Computed values

PBE gives an ordered NbAs0.5P0.5(010) slab in Imm2 (6.8 Å slab) (remark: doubtful: it includes the strain energy of another functional's geometry) a surface formation energy of 2.36 J/m2. PET-OMat-S (machine-learned potential) gives the (110) surface of Ti2PtAu in P4/mmm (4.0 Å film) a surface formation energy of 1.67 J/m2. PET-OMat-S (machine-learned potential) predicts that a (100) slab of sodium silver chloride Na4AgCl5 in Immm (8.0 Å slab) has a surface formation energy of 0.29 J/m2. PBEsol predicts that the (100) surface of γ-Nb4N3 in I4/mmm (10.9 Å film) has a surface formation energy of 1.85 J/m2. PBE predicts that a (100) slab of MgZr2TiBi2 intermetallic in Immm (6.3 Å slab) (remark: doubtful: the cell's symmetry or starting geometry may have kept it from a lower structure) has a surface formation energy of 0.94 J/m2. PET-OMAD-S (machine-learned potential) predicts that a (11-20) slab of zinc germanium nitride (ZnGeN2) in R3m (6.4 Å slab) has a surface formation energy of 1.26 J/m2. SevenNet-l3i5 (machine-learned potential) gives a (100) slab of strontium zirconium titanium oxide Sr2ZrTiO6 in I4/m (5.6 Å slab) a surface formation energy of 0.80 J/m2. PBEsol gives an α-molybdenum diboride(11-20) slab (10.6 Å slab) a surface formation energy of 2.54 J/m2. MACE-MPA-0 (machine-learned potential) predicts that the (100) surface of CoCu2 in C2/m (12.2 Å film) has a surface formation energy of 1.77 J/m2. LDA gives the (100) surface of MoPtNi in Imm2 (6.7 Å film) (remark: doubtful: it includes the strain energy of another functional's geometry) a surface formation energy of 3.28 J/m2. r2SCAN predicts that a monoclinic zirconia(001) slab (8.0 Å slab) (remark: doubtful: the cells may differ in a second way, such as a distortion that only some of them made, so their differences needn't come from the stated change) has a surface formation energy of 1.49 J/m2. Experimentally, ZrO2 (monoclinic, P21/c) has a mean surface energy of 1.9 J/m² (surface enthalpy, derived from experimental data). PBEsol gives the (100) surface of Fe2CoNi in I-4m2 (6.9 Å film) a surface formation energy of 2.78 J/m2. WC predicts that a (010) slab of titanium niobium oxide TiNbO4 in Cmmm (10.2 Å slab) (remark: doubtful: it includes the strain energy of another functional's geometry) has a surface formation energy of 0.73 J/m2. PET-OMat-S (machine-learned potential) predicts that an AsGaInN(11-20) slab in P3m1 (5.6 Å slab) has a surface formation energy of 0.12 J/m2. revPBE gives the (010) surface of TiIrO4 in Cmmm (9.7 Å film) (remark: doubtful: it includes the strain energy of another functional's geometry) a surface formation energy of 0.73 J/m2. r2SCAN gives the (010) surface of InAlB2Sb4 in Cm (10.1 Å film) (remark: doubtful: it includes the strain energy of another functional's geometry) a surface formation energy of 0.35 J/m2. r2SCAN gives an orthorhombic molybdenum nickel boride(010) slab (4.5 Å slab) (remark: doubtful: it includes the strain energy of another functional's geometry) a surface formation energy of 3.05 J/m2. PBE gives an alpha-diplatinum silicide(100) slab (7.9 Å slab) a surface formation energy of 1.53 J/m2. PBE gives the (100) surface of VTiGe2 in Immm (3.6 Å film) a surface formation energy of 1.71 J/m2. PBE gives an ordered In0.75Ga0.25N(010) slab in Cm (7.0 Å slab) a surface formation energy of 1.22 J/m2. PET-OMat-S (machine-learned potential) gives a (100) slab of vanadium cobalt boride VCoB2 in I-4m2 (7.4 Å slab) a surface formation energy of 3.53 J/m2. PET-MAD-S 1.6 (machine-learned potential) predicts that an ordered Hf0.75Zr0.25N(11-20) slab in R-3m (6.4 Å slab) has a surface formation energy of 2.83 J/m2. PBE predicts that a vacancy-ordered double perovskite rubidium hexachlorotellurate(111) slab (6.1 Å slab) has a surface formation energy of 0.05 J/m2. SevenNet-l3i5 (machine-learned potential) gives a (11-20) slab of ThAl2 intermetallic in P6/mmm (6.6 Å slab) a surface formation energy of 1.19 J/m2.